First-principles data

When SrSn(SO4)2 (P-3) is calculated with r2SCAN, the electrons per atom (filled shells, O 2p) is 4.9 and the band centre from the valence band top (filled shells, O 2p) is -3.50 eV.
We ran r2SCAN on ordered Sr0.5Ca0.5Zn (P4/mmm) and found that its electrons per atom (filled shells, Zn 3d) is 10 and its band centre from the Fermi level (filled shells, Zn 3d) is -7.18 eV.
When Na2MnGeO4 (Pc) is calculated with r2SCAN+U, the electrons per atom (filled shells, O 2p) is 5.2 and the band centre from the valence band top (filled shells, O 2p) is -2.85 eV.
When Ca3Ta3WN8 (R-3m) is calculated with r2SCAN, the electrons per atom (filled shells, Ta 5d) is 2.8, the band centre from the Fermi level (filled shells, Ta 5d) is -5.09 eV, the electrons per atom (filled shells, W 5d) is 3.7, the band centre from the Fermi level (filled shells, W 5d) is -5.09 eV, the electrons per atom (filled shells, N 2p) is 4.3 and the band centre from the Fermi level (filled shells, N 2p) is -4.64 eV.